Computed values

When rock-salt SnSe (+1.2% uniaxial strain along [110]) is calculated with GGA-PBEsol, the elastic strain energy is 0.700 meV per atom and the uniaxial stress (tension positive) is 0.715 GPa.
When trigonal RbNaTeCl<sub>6</sub> (P312) (-3.6% uniaxial strain along [1-100], other dimensions held) is calculated with r²SCAN+D3(BJ), the elastic strain energy is 3.048 meV per atom and the uniaxial stress (tension positive) is -0.858 GPa.
We ran MACE-MPA-0 (machine-learned potential) on tetragonal Zr<sub>2</sub>CuAs<sub>4</sub> (P-4m2) (+0.75% biaxial strain in the (001) plane) and found that its elastic strain energy is 1.087 meV per atom and its ⟨σ<sub>∥</sub>⟩ (tension positive) is 1.225 GPa.
We ran LAK on cubic MgO<sub>2</sub> (-4.5% biaxial strain in the (001) plane) and found that its elastic strain energy is 43.59 meV per atom and its ⟨σ<sub>∥</sub>⟩ (tension positive) is -16.89 GPa.
When trigonal In<sub>3</sub>AlAs<sub>2</sub>Sb<sub>2</sub> (P3m1) (-2% uniaxial strain along [0001]) is calculated with GGA-PBEsol, the elastic strain energy is 3.347 meV per atom and the uniaxial stress (tension positive) is -1.784 GPa.
We ran r²SCAN on MgAgAs-type TiPtGe (+1.5% uniaxial strain along [110], other dimensions held) and found that its elastic strain energy is 3.265 meV per atom and its uniaxial stress (tension positive) is 3.933 GPa.
We ran GGA-PBEsol on HgZnCdSe3 (Cc) (+2% uniaxial strain along [010], other dimensions held) and found that its elastic strain energy is 2.759 meV per atom and its uniaxial stress (tension positive) is 1.661 GPa.
When trigonal NaCaLaF<sub>6</sub> (P3) (-3% biaxial strain in the (0001) plane) is calculated with PET-OMat-S (machine-learned potential), the elastic strain energy is 9.406 meV per atom and the ⟨σ<sub>∥</sub>⟩ (tension positive) is -3.758 GPa.